Compound; Space group; System; Method; Computed band gap [eV]
MnAu3Mg; P21/m; on the lattice of MnAu3Al; HISS; 0.0
Hf₂TiRu; P4/mmm; -; r2SCAN+SOC; 0.0
La₂PdCuSi₄; Amm2; -; revTPSS; 0.0
ordered Zr₀.₅Ti₀.₅Pd; P4/mmm; under biaxial strain of -1.5% in the (001) plane; PBEsol+DMFT; 0.0
Pb₆CdSTe₆; R3m; under biaxial strain of +1% in the (0001) plane; HSE06; 1.0
Nb₅Ir₄Pd; P4/mmm; -; WC; 0.0
CO₂ (carbon dioxide); Pbcn; -; HSE06+D3; 8.3
1T-chromium ditelluride; -; constrained to the NbTe₂ lattice; rev-vdW-DF2; 0.0
Si2H4O2SSe; Pc; at 1 GPa; HSE06+D3; 4.4
B₄BiAsSb₂; Amm2; (001) in-plane biaxial strain of +1.6%, no out-of-plane cell relaxation; GW (G₀W₀@HSE06); 1.0
MgHfRh₄Zn₂; I4mm; -; r2SCAN; 0.0
AlAsO₄ (aluminum arsenate); C222₁; -; PBEsol; 4.0
ScInGaAlAs4; Pm; -; AM05; 0.7
NiAu₂InBi; P3m1; -; HISS; 0.0
C10H8Br2F2Sb2Ni; P-1; on the lattice of C10H8Br2F2Sb2Pt; PBEsol+DMFT; 0.0
IrRh₃Al₁₂; Imm2; strained +3.6% in shear between [100] and [001]; PBEsol; 0.0
Pb₅S₂Se₂Te; C2/m; ε_[010] = -2.25%, uniaxial; HSE06; 0.7
ZrMoGe₄; F222; -; PBEsol; 0.0
Zr₅Mo₂; I4/mmm; -; HSE03; 0.0
La₂PbI₂; R3̄m; under biaxial strain of -0.5% in the (001) plane; M05-2X; 2.7
HgWO₄ (mercury tungstate); C2/c; -; r2SCAN0; 4.6
Al₇PN₂Sb₄; R3m; -; r2SCAN+D4; 0.0
Ni₃InSnS₂; R3̄m; under biaxial strain of +0.75% in the (0001) plane; PBEsol+DMFT; 0.0
In₂PbCl₂Br₂; C2/m; under biaxial strain of +1.2% in the (001) plane; HSE06; 2.2